DFT results

r2SCAN gives Al3P2Sb [Imm2, no. 44] a B_0 of 77 GPa.

PBEsol gives HfNbGaC [P-3m1, no. 164] a B_0 of 169 GPa.

BEEF-vdW gives CdSnTeO6 [P312, no. 149] a B_0 of 100 GPa.

PBEsol gives AgCu2AsTe4 [I-42m] a B_0 of 57 GPa.

SevenNet-l3i5 (machine-learned potential) gives NaKSeO4 [I-4, no. 82] a B_0 of 23 GPa.

PBEsol predicts that Fr2MoOBr5 [I4mm, no. 107] has a B_0 of 10 GPa.

PET-OMAD-S (machine-learned potential) predicts that Ge3Sn6C [R3m, no. 160] has a B_0 of 53 GPa.

PBEsol gives Al5As3Sb2 [Imm2] a B_0 of 63 GPa.